r2SCAN+rVV10 gives yttrium–gadolinium co-doped tetragonal HfO2 (P42/nmc), on 3.12% and 3.12% of cation sites respectively, with 1.56% of O sites vacant as compensation (unstressed, disorder represented by a single Hf30YGdO63 quasirandom cell) a Born effective charge Z* of Y (average) of 3.96 e, a Born effective charge Z* of Hf (average) of 5.25 e, a Born effective charge Z* of Gd (average) of 4.04 e and a Born effective charge Z* of O (average) of -2.63 e. r2SCAN+rVV10 predicts that yttrium–scandium co-doped tetragonal HfO2 (P42/nmc), on 6.25% and 6.25% of cation sites respectively, with 3.12% of O sites vacant as compensation (unstressed, disorder represented by a single Hf28Y2Sc2O62 quasirandom cell) (remark: the tetragonal cell is distorted, and is tetragonal only on average) has a Born effective charge Z* of Y (average) of 3.95 e, a Born effective charge Z* of Hf (average) of 5.18 e, a Born effective charge Z* of Sc (average) of 3.87 e and a Born effective charge Z* of O (average) of -2.59 e. r2SCAN+rVV10 gives polar orthorhombic (Pca21) Hf0.5Zr0.5O2 with Y on 12.5% of the cation sites and compensating vacancies on 3.12% of the O sites ((001) film at 0% biaxial strain, one quasi-random Hf14Zr14Y4O62 cell) a Born effective charge Z* of Y (average) of 3.95 e, a Born effective charge Z* of Hf (average) of 5.16 e, a Born effective charge Z* of Zr (average) of 5.27 e and a Born effective charge Z* of O (average) of -2.61 e. r2SCAN+rVV10 gives polar Pca2₁ ZrO2 containing Y on 6.25% of cation sites together with compensating O-site vacancies on 1.56% of O sites (film orientation (001), +2% biaxial strain, Zr30Y2O63 simulation cell, one quasi-random structure) a Born effective charge Z* of Y (average) of 3.97 e, a Born effective charge Z* of Zr (average) of 5.33 e and a Born effective charge Z* of O (average) of -2.67 e. r2SCAN+rVV10 gives yttrium–gadolinium co-doped tetragonal ZrO2 (P42/nmc), on 6.25% and 6.25% of cation sites respectively, with 3.12% of O sites vacant as compensation (unstressed, disorder represented by a single Zr28Y2Gd2O62 quasirandom cell) a Born effective charge Z* of Y (average) of 3.98 e, a Born effective charge Z* of Zr (average) of 5.39 e, a Born effective charge Z* of Gd (average) of 4.05 e and a Born effective charge Z* of O (average) of -2.69 e. r2SCAN+rVV10 predicts that Y,Ga-codoped m-Hf0.5Zr0.5O2 (P21/c), 3.12% Y and 3.12% Ga per cation site, compensating V_O on 1.56% of O sites (unstressed, disorder represented by a single Hf15Zr15YGaO63 quasirandom cell) has a Born effective charge Z* of Y (average) of 3.92 e, a Born effective charge Z* of Hf (average) of 5.15 e, a Born effective charge Z* of Zr (average) of 5.20 e, a Born effective charge Z* of Ga (average) of 3.58 e and a Born effective charge Z* of O (average) of -2.58 e. r2SCAN+rVV10 gives monoclinic (P21/c) ZrO2 with Y on 6.25% of the cation sites and Ta on 6.25% of the cation sites (clamped to the polar phase's (001) plane at +2% biaxial strain, in its own lowest orientation, one quasi-random Zr28Y2Ta2O64 cell) a Born effective charge Z* of Y (average) of 3.99 e, a Born effective charge Z* of Zr (average) of 5.30 e, a Born effective charge Z* of Ta (average) of 6.32 e and a Born effective charge Z* of O (average) of -2.64 e. r2SCAN+rVV10 gives polar Pca2₁ ZrO2 containing Y on 12.5% of cation sites together with compensating O-site vacancies on 3.12% of O sites (film orientation (111), +2% biaxial strain, Zr28Y4O62 simulation cell, one quasi-random structure) (remark: the polar phase is strongly distorted; a more distorted form of the stress-free polar phase is lower) a Born effective charge Z* of Y (average) of 3.98 e, a Born effective charge Z* of Zr (average) of 5.29 e and a Born effective charge Z* of O (average) of -2.65 e. r2SCAN+rVV10 gives Y,Nb-codoped polar orthorhombic ZrO2 (Pca2₁) with 12.5% Y and 12.5% Nb on the cation sites (unstressed, disorder represented by a single Zr24Y4Nb4O64 quasirandom cell) a Born effective charge Z* of Y (average) of 4.03 e, a Born effective charge Z* of Zr (average) of 5.40 e, a Born effective charge Z* of Nb (average) of 6.28 e and a Born effective charge Z* of O (average) of -2.67 e. r2SCAN+rVV10 gives Y,Ce-codoped m-ZrO2 (P21/c), 6.25% Y and 3.12% Ce per cation site, compensating V_O on 1.56% of O sites (unstressed, disorder represented by a single Zr29Y2CeO63 quasirandom cell) a Born effective charge Z* of Y (average) of 3.97 e, a Born effective charge Z* of Zr (average) of 5.29 e, a Born effective charge Z* of Ce (average) of 5.45 e and a Born effective charge Z* of O (average) of -2.65 e. r2SCAN+rVV10 gives t-phase ZrO2 (space group P42/nmc) with 3.12 cation% Y and 3.12 cation% V (unstressed, disorder represented by a single Zr30YVO64 quasirandom cell) a Born effective charge Z* of Y (average) of 4.03 e, a Born effective charge Z* of Zr (average) of 5.46 e, a Born effective charge Z* of V (average) of 4.80 e and a Born effective charge Z* of O (average) of -2.70 e. r2SCAN+rVV10 gives polar Pca2₁ Hf0.5Zr0.5O2 containing Y on 6.25% of cation sites together with compensating O-site vacancies on 1.56% of O sites (film orientation (111), +3% biaxial strain, Hf15Zr15Y2O63 simulation cell, one quasi-random structure) a Born effective charge Z* of Y (average) of 3.95 e, a Born effective charge Z* of Hf (average) of 5.21 e, a Born effective charge Z* of Zr (average) of 5.29 e and a Born effective charge Z* of O (average) of -2.63 e. r2SCAN+rVV10 gives yttrium–gallium co-doped tetragonal ZrO2 (P42/nmc), on 6.25% and 6.25% of cation sites respectively, with 3.12% of O sites vacant as compensation (unstressed, disorder represented by a single Zr28Y2Ga2O62 quasirandom cell) a Born effective charge Z* of Y (average) of 3.98 e, a Born effective charge Z* of Zr (average) of 5.35 e, a Born effective charge Z* of Ga (average) of 3.27 e and a Born effective charge Z* of O (average) of -2.65 e. r2SCAN+rVV10 predicts that yttrium-doped Hf0.25Zr0.75O2, monoclinic P21/c polymorph, 12.5% cation-site substitution, 3.12% of O sites vacant as compensation (unstressed, disorder represented by a single Zr21Hf7Y4O62 quasirandom cell) has a Born effective charge Z* of Y (average) of 3.94 e, a Born effective charge Z* of Zr (average) of 5.19 e, a Born effective charge Z* of Hf (average) of 5.16 e and a Born effective charge Z* of O (average) of -2.60 e. r2SCAN+rVV10 predicts that polar orthorhombic (Pca21) ZrO2 with Y on 6.25% of the cation sites and F on 3.12% of the anion sites (stress-free, one quasi-random Zr30Y2O62F2 cell) has a Born effective charge Z* of Y (average) of 3.99 e, a Born effective charge Z* of Zr (average) of 5.34 e, a Born effective charge Z* of O (average) of -2.66 e and a Born effective charge Z* of F (average) of -1.55 e. r2SCAN+rVV10 predicts that Y,Ta-codoped polar orthorhombic ZrO2 (Pca2₁) with 6.25% Y and 6.25% Ta on the cation sites (unstressed, disorder represented by a single Zr28Y2Ta2O64 quasirandom cell) has a Born effective charge Z* of Y (average) of 4.03 e, a Born effective charge Z* of Zr (average) of 5.38 e, a Born effective charge Z* of Ta (average) of 6.28 e and a Born effective charge Z* of O (average) of -2.68 e. r2SCAN+rVV10 gives ZrO2:Y,Nb (6.25 and 6.25 cat%, respectively) in the monoclinic P21/c phase (unstressed, disorder represented by a single Zr28Y2Nb2O64 quasirandom cell) a Born effective charge Z* of Y (average) of 4.00 e, a Born effective charge Z* of Zr (average) of 5.32 e, a Born effective charge Z* of Nb (average) of 6.30 e and a Born effective charge Z* of O (average) of -2.65 e. r2SCAN+rVV10 predicts that monoclinic (P21/c) ZrO2 with Y on 12.5% of the cation sites, Ce on 6.25% of the cation sites and compensating vacancies on 3.12% of the O sites (stress-free, one quasi-random Zr26Y4Ce2O62 cell) has a Born effective charge Z* of Y (average) of 3.98 e, a Born effective charge Z* of Zr (average) of 5.25 e, a Born effective charge Z* of Ce (average) of 5.35 e and a Born effective charge Z* of O (average) of -2.63 e. r2SCAN+rVV10 predicts that charge-compensated Y/Sc co-doped polar orthorhombic HfO2 (Pca2_1) with Y on 3.12% and Sc on 3.12% of cation sites and vacancies on 1.56% of O sites (unstressed, disorder represented by a single Hf30YScO63 quasirandom cell) has a Born effective charge Z* of Y (average) of 3.98 e, a Born effective charge Z* of Hf (average) of 5.17 e, a Born effective charge Z* of Sc (average) of 3.80 e and a Born effective charge Z* of O (average) of -2.59 e. r2SCAN+rVV10 predicts that Hf0.5Zr0.5O2:Y,Ta (6.25 and 6.25 cat%, respectively) in the monoclinic P21/c phase (epitaxially strained to the (001) plane of the polar phase at -2% biaxial strain, in its own lowest-energy orientation, single Hf14Zr14Y2Ta2O64 SQS) has a Born effective charge Z* of Y (average) of 3.99 e, a Born effective charge Z* of Hf (average) of 5.20 e, a Born effective charge Z* of Zr (average) of 5.28 e, a Born effective charge Z* of Ta (average) of 6.27 e and a Born effective charge Z* of O (average) of -2.61 e. r2SCAN+rVV10 gives polar orthorhombic (Pca21) Hf0.5Zr0.5O2 with Y on 6.25% of the cation sites, Gd on 6.25% of the cation sites and compensating vacancies on 3.12% of the O sites (stress-free, one quasi-random Hf14Zr14Y2Gd2O62 cell) a Born effective charge Z* of Y (average) of 3.97 e, a Born effective charge Z* of Hf (average) of 5.16 e, a Born effective charge Z* of Zr (average) of 5.27 e, a Born effective charge Z* of Gd (average) of 3.99 e and a Born effective charge Z* of O (average) of -2.61 e. r2SCAN+rVV10 gives HfO2:Y,Nb (6.25 and 6.25 cat%, respectively) in the monoclinic P21/c phase (unstressed, disorder represented by a single Hf28Y2Nb2O64 quasirandom cell) a Born effective charge Z* of Y (average) of 3.96 e, a Born effective charge Z* of Hf (average) of 5.16 e, a Born effective charge Z* of Nb (average) of 6.18 e and a Born effective charge Z* of O (average) of -2.58 e. r2SCAN+rVV10 gives yttrium-doped Hf0.5Zr0.5O2, monoclinic P21/c polymorph, 12.5% cation-site substitution, 3.12% of O sites vacant as compensation (unstressed, disorder represented by a single Hf14Zr14Y4O62 quasirandom cell) a Born effective charge Z* of Y (average) of 3.93 e, a Born effective charge Z* of Hf (average) of 5.11 e, a Born effective charge Z* of Zr (average) of 5.18 e and a Born effective charge Z* of O (average) of -2.58 e. r2SCAN+rVV10 predicts that tetragonal (P42/nmc) ZrO2 with Y on 12.5% of the cation sites and W on 6.25% of the cation sites (stress-free, one quasi-random Zr26Y4W2O64 cell) (remark: the tetragonal cell is distorted, and is tetragonal only on average) has a Born effective charge Z* of Y (average) of 4.01 e, a Born effective charge Z* of Zr (average) of 5.46 e, a Born effective charge Z* of W (average) of 6.59 e and a Born effective charge Z* of O (average) of -2.67 e.